{"formula": "C", "sg": "Fd-3m", "case": "Be on C's site, charge -1, spin 1/2, about C3v symmetry, nucleus: Be with 4 C at 1.63 to 1.79 Å, part of the defect, 1.79 Å from the atom with the most spin", "xc": "hybrid DFT (HSE06)", "principal ⁹Be hyperfine coupling smallest in magnitude [MHz]": -5.57, "principal ⁹Be hyperfine coupling of middle magnitude [MHz]": 5.88, "largest-magnitude principal ⁹Be hyperfine value [MHz]": 5.88}